First-principles data

NaMgBO3 in C2/c
functional: PBEsol+D3(BJ)
calculated E_gap: 3.83 eV

Ga₃AlP₃As in Cm, No. 8, +1.5% biaxial strain in the (001) plane
functional: HSE06@PBE
calculated direct band gap: 1.915 eV

CoAgCu₂ in R3m, No. 160
functional: DFT (PBE)
density of states within about 0.2 eV of the Fermi energy: 0.612 states/eV per atom
Fermi velocity averaged over the Fermi surface: 4.595 10⁵ m/s
spin polarization near EF: -51.97 %
maximum site-projected spin moment: 1.784 Bohr magnetons

Hf8O13 in R-3
functional: PBE0@PBE
calculated E_gap: 2.06 eV

Pb4Sn3S5Se2 in R3m, -3% biaxial strain in the (0001) plane, other dimensions held
functional: PET-MAD-S 1.6 (machine-learned potential)
energy relative to the unstrained structure: 18.44 meV per atom
mean in-plane stress (negative in compression): -3.897 GPa

BaCd₂P₂ in P-3m1, No. 164, +1.6% biaxial strain in the (0001) plane
functional: DFT (PBE)
hole eff. mass (directional harmonic avg.): 0.181 m₀
energy relative to the unstrained structure: 4.227 meV per atom
mean in-plane stress (negative in compression): 1.605 GPa

Mg₄S₂TeSe in P-4m2, No. 115
functional: PET-OMat-S (machine-learned potential)
E_f: -1.21 eV per atom

YSc2In2N5 in Imm2, +2% biaxial strain in the (001) plane, other dimensions held
functional: MACE-MPA-0 (machine-learned potential)
energy relative to the unstrained structure: 13.31 meV per atom
mean in-plane stress (negative in compression): 7.901 GPa

antifluorite K₂PtCl₆
functional: DFT (PBEsol)
static εr: 8.4

TaPtS₄ in P2/m, No. 10
functional: DFT-LDA
density of states within about 0.2 eV of the Fermi energy: 0.540 states/eV per atom

ZrTi₂N₃ in Immm, No. 71
functional: PW91
density of states within about 0.2 eV of the Fermi energy: 0.427 states/eV per atom

AgCuIn₄ in I422, No. 97, +2% uniaxial strain along [001]
functional: PET-MAD-S 1.6 (machine-learned potential)
energy relative to the unstrained structure: 1.317 meV per atom
longitudinal stress in uniaxial tension (+) or compression (−): 0.984 GPa

Ba2LuNbO6 in P4/mmm, P4/mmm order with 33% unlike pairs
functional: DFT-LDA
relative energy E_rel (reference: Fm-3m ordering): 98.35 meV per atom

In3AlN4 in R3m, on the lattice of In3GaN4
functional: DFT (PBEsol)
modulus of rigidity (Hill average): 60.31 GPa
Hill-averaged Young's modulus: 157.6 GPa
second-order elastic constant C11: 228.6 GPa
second-order elastic constant C12: 91.06 GPa
second-order elastic constant C13: 76.79 GPa
second-order elastic constant C33: 276.2 GPa

VCu2Ge in P4/mmm
functional: DFT (PBEsol)
density of states within about 0.2 eV of the Fermi energy: 0.536 states/eV per atom
Fermi velocity averaged over the Fermi surface: 3.242 10⁵ m/s

HfSi₂O₆ in C2, No. 5, on the lattice of GeSi2O6
functional: DFT (PBE)
mean nearest-neighbor separation: 1.659 Å
average of the 4 shortest interatomic distances from the Hf site: 1.937 Å